Task: estimate the G0W0@ωB97X-D3(BJ)//ωB97X-D3(BJ) result for gaseous BaMe2 (name: dimethylbarium) (remark: not checked against measurements).
Answer: binding energy of occupied level 2 (counted from the highest, with levels of like energy grouped) 7.0 eV, binding energy of occupied level 3 (counted from the highest, with levels of like energy grouped) 11.6 eV and binding energy of occupied level 4 (counted from the highest, with levels of like energy grouped) 19.4 eV

Task: estimate the G0W0@ωB97X-D3(BJ)//ωB97X-D3(BJ) result for gaseous ZnHPh (name: hydrido(phenyl)zinc) (remark: not checked against measurements).
Answer: binding energy of occupied level 2 (counted from the highest, with levels of like energy grouped) 9.9 eV, binding energy of occupied level 3 (counted from the highest, with levels of like energy grouped) 11.9 eV, binding energy of occupied level 4 (counted from the highest, with levels of like energy grouped) 12.0 eV, binding energy of occupied level 5 (counted from the highest, with levels of like energy grouped) 12.4 eV, binding energy of occupied level 6 (counted from the highest, with levels of like energy grouped) 13.5 eV and binding energy of occupied level 7 (counted from the highest, with levels of like energy grouped) 14.3 eV

Task: estimate the G0W0@ωB97X-D3(BJ)//ωB97X-D3(BJ) result for gaseous Al(nPr)Cl2 (name: dichloro(propyl)aluminium) (remark: not checked against measurements).
Answer: binding energy of occupied level 2 (counted from the highest, with levels of like energy grouped) 11.7 eV, binding energy of occupied level 3 (counted from the highest, with levels of like energy grouped) 12.0 eV, binding energy of occupied level 4 (counted from the highest, with levels of like energy grouped) 12.4 eV, binding energy of occupied level 5 (counted from the highest, with levels of like energy grouped) 12.4 eV, binding energy of occupied level 6 (counted from the highest, with levels of like energy grouped) 12.7 eV and binding energy of occupied level 7 (counted from the highest, with levels of like energy grouped) 12.7 eV

Task: estimate the G0W0@ωB97X-D3(BJ)//ωB97X-D3(BJ) result for gaseous ZnEt2(PMe3) (name: diethyl(trimethylphosphine)zinc) (remark: not checked against measurements).
Answer: binding energy of occupied level 2 (counted from the highest, with levels of like energy grouped) 8.3 eV, binding energy of occupied level 3 (counted from the highest, with levels of like energy grouped) 10.8 eV, binding energy of occupied level 4 (counted from the highest, with levels of like energy grouped) 11.5 eV, binding energy of occupied level 5 (counted from the highest, with levels of like energy grouped) 11.9 eV, binding energy of occupied level 6 (counted from the highest, with levels of like energy grouped) 12.3 eV and binding energy of occupied level 7 (counted from the highest, with levels of like energy grouped) 13.7 eV

Q: What does G0W0@ωB97X-D3(BJ)//ωB97X-D3(BJ) give for gaseous CdF2 (name: cadmium difluoride) (remark: not checked against measurements)?
A: The binding energy of occupied level 2 (counted from the highest, with levels of like energy grouped) is 13.9 eV, the binding energy of occupied level 3 (counted from the highest, with levels of like energy grouped) is 19.9 eV and the binding energy of occupied level 4 (counted from the highest, with levels of like energy grouped) is 34.6 eV.

Q: What does G0W0@ωB97X-D3(BJ)//ωB97X-D3(BJ) give for gaseous InMe3(NMe3) (name: trimethyl(trimethylamine)indium) (remark: not checked against measurements)?
A: The binding energy of occupied level 2 (counted from the highest, with levels of like energy grouped) is 9.9 eV, the binding energy of occupied level 3 (counted from the highest, with levels of like energy grouped) is 12.4 eV, the binding energy of occupied level 4 (counted from the highest, with levels of like energy grouped) is 13.0 eV, the binding energy of occupied level 5 (counted from the highest, with levels of like energy grouped) is 13.1 eV, the binding energy of occupied level 6 (counted from the highest, with levels of like energy grouped) is 13.7 eV and the binding energy of occupied level 7 (counted from the highest, with levels of like energy grouped) is 14.0 eV.

Q: What does G0W0@ωB97X-D3(BJ)//ωB97X-D3(BJ) give for gaseous ZnCl(OPh) (name: chloro(phenoxo)zinc) (remark: not checked against measurements)?
A: The binding energy of occupied level 2 (counted from the highest, with levels of like energy grouped) is 9.3 eV, the binding energy of occupied level 3 (counted from the highest, with levels of like energy grouped) is 11.3 eV, the binding energy of occupied level 4 (counted from the highest, with levels of like energy grouped) is 11.9 eV, the binding energy of occupied level 5 (counted from the highest, with levels of like energy grouped) is 11.9 eV, the binding energy of occupied level 6 (counted from the highest, with levels of like energy grouped) is 12.0 eV and the binding energy of occupied level 7 (counted from the highest, with levels of like energy grouped) is 12.8 eV.

Task: estimate the G0W0@ωB97X-D3(BJ)//ωB97X-D3(BJ) result for gaseous Sn(CH2Ph)Cl3 (name: (benzyl)trichlorotin) (remark: not checked against measurements).
Answer: binding energy of occupied level 2 (counted from the highest, with levels of like energy grouped) 9.5 eV, binding energy of occupied level 3 (counted from the highest, with levels of like energy grouped) 11.5 eV, binding energy of occupied level 4 (counted from the highest, with levels of like energy grouped) 11.8 eV, binding energy of occupied level 5 (counted from the highest, with levels of like energy grouped) 12.2 eV, binding energy of occupied level 6 (counted from the highest, with levels of like energy grouped) 12.6 eV and binding energy of occupied level 7 (counted from the highest, with levels of like energy grouped) 12.6 eV

Task: estimate the G0W0@ωB97X-D3(BJ)//ωB97X-D3(BJ) result for gaseous GaHCl2 (name: dichlorohydridogallium) (remark: not checked against measurements).
Answer: binding energy of occupied level 2 (counted from the highest, with levels of like energy grouped) 11.9 eV, binding energy of occupied level 3 (counted from the highest, with levels of like energy grouped) 12.6 eV, binding energy of occupied level 4 (counted from the highest, with levels of like energy grouped) 13.3 eV, binding energy of occupied level 5 (counted from the highest, with levels of like energy grouped) 13.4 eV, binding energy of occupied level 6 (counted from the highest, with levels of like energy grouped) 16.3 eV and binding energy of occupied level 7 (counted from the highest, with levels of like energy grouped) 24.7 eV

Task: estimate the G0W0@ωB97X-D3(BJ)//ωB97X-D3(BJ) result for gaseous GaCl2(OMe) (name: dichloro(methoxo)gallium) (remark: not checked against measurements).
Answer: binding energy of occupied level 2 (counted from the highest, with levels of like energy grouped) 11.6 eV, binding energy of occupied level 3 (counted from the highest, with levels of like energy grouped) 12.1 eV, binding energy of occupied level 4 (counted from the highest, with levels of like energy grouped) 12.5 eV, binding energy of occupied level 5 (counted from the highest, with levels of like energy grouped) 12.8 eV, binding energy of occupied level 6 (counted from the highest, with levels of like energy grouped) 13.4 eV and binding energy of occupied level 7 (counted from the highest, with levels of like energy grouped) 14.9 eV

Task: estimate the G0W0@ωB97X-D3(BJ)//ωB97X-D3(BJ) result for gaseous SbH2(NH2) (name: amidodihydridoantimony) (remark: not checked against measurements).
Answer: binding energy of occupied level 2 (counted from the highest, with levels of like energy grouped) 9.9 eV, binding energy of occupied level 3 (counted from the highest, with levels of like energy grouped) 12.3 eV, binding energy of occupied level 4 (counted from the highest, with levels of like energy grouped) 13.4 eV, binding energy of occupied level 5 (counted from the highest, with levels of like energy grouped) 16.4 eV, binding energy of occupied level 6 (counted from the highest, with levels of like energy grouped) 18.4 eV and binding energy of occupied level 7 (counted from the highest, with levels of like energy grouped) 26.5 eV

Task: estimate the G0W0@ωB97X-D3(BJ)//ωB97X-D3(BJ) result for gaseous AlMe2(iPr) (name: isopropyldimethylaluminium) (remark: not checked against measurements).
Answer: binding energy of occupied level 2 (counted from the highest, with levels of like energy grouped) 10.1 eV, binding energy of occupied level 3 (counted from the highest, with levels of like energy grouped) 11.9 eV, binding energy of occupied level 4 (counted from the highest, with levels of like energy grouped) 12.0 eV, binding energy of occupied level 5 (counted from the highest, with levels of like energy grouped) 12.6 eV, binding energy of occupied level 6 (counted from the highest, with levels of like energy grouped) 13.5 eV and binding energy of occupied level 7 (counted from the highest, with levels of like energy grouped) 13.8 eV

Q: What does G0W0@ωB97X-D3(BJ)//ωB97X-D3(BJ) give for gaseous SnH2(OH)2 (name: dihydridodihydroxotin) (remark: not checked against measurements)?
A: The binding energy of occupied level 2 (counted from the highest, with levels of like energy grouped) is 11.6 eV, the binding energy of occupied level 3 (counted from the highest, with levels of like energy grouped) is 11.9 eV, the binding energy of occupied level 4 (counted from the highest, with levels of like energy grouped) is 12.9 eV, the binding energy of occupied level 5 (counted from the highest, with levels of like energy grouped) is 13.1 eV, the binding energy of occupied level 6 (counted from the highest, with levels of like energy grouped) is 14.9 eV and the binding energy of occupied level 7 (counted from the highest, with levels of like energy grouped) is 16.5 eV.

Q: What does G0W0@ωB97X-D3(BJ)//ωB97X-D3(BJ) give for gaseous CdMe2 (name: dimethylcadmium) (remark: not checked against measurements)?
A: The binding energy of occupied level 2 (counted from the highest, with levels of like energy grouped) is 10.7 eV, the binding energy of occupied level 3 (counted from the highest, with levels of like energy grouped) is 13.3 eV, the binding energy of occupied level 4 (counted from the highest, with levels of like energy grouped) is 13.6 eV, the binding energy of occupied level 5 (counted from the highest, with levels of like energy grouped) is 17.4 eV, the binding energy of occupied level 6 (counted from the highest, with levels of like energy grouped) is 17.6 eV and the binding energy of occupied level 7 (counted from the highest, with levels of like energy grouped) is 21.6 eV.

Q: What does G0W0@ωB97X-D3(BJ)//ωB97X-D3(BJ) give for gaseous AlCl2(OSiMe3) (name: dichloro(trimethylsiloxo)aluminium) (remark: not checked against measurements)?
A: The binding energy of occupied level 2 (counted from the highest, with levels of like energy grouped) is 12.0 eV, the binding energy of occupied level 3 (counted from the highest, with levels of like energy grouped) is 12.3 eV, the binding energy of occupied level 4 (counted from the highest, with levels of like energy grouped) is 12.6 eV, the binding energy of occupied level 5 (counted from the highest, with levels of like energy grouped) is 12.6 eV, the binding energy of occupied level 6 (counted from the highest, with levels of like energy grouped) is 12.7 eV and the binding energy of occupied level 7 (counted from the highest, with levels of like energy grouped) is 13.1 eV.

Task: estimate the G0W0@ωB97X-D3(BJ)//ωB97X-D3(BJ) result for gaseous ZnEt(OiPr) (name: ethyl(isopropoxo)zinc) (remark: not checked against measurements).
Answer: binding energy of occupied level 2 (counted from the highest, with levels of like energy grouped) 9.6 eV, binding energy of occupied level 3 (counted from the highest, with levels of like energy grouped) 10.5 eV, binding energy of occupied level 4 (counted from the highest, with levels of like energy grouped) 12.5 eV, binding energy of occupied level 5 (counted from the highest, with levels of like energy grouped) 12.6 eV, binding energy of occupied level 6 (counted from the highest, with levels of like energy grouped) 12.9 eV and binding energy of occupied level 7 (counted from the highest, with levels of like energy grouped) 13.2 eV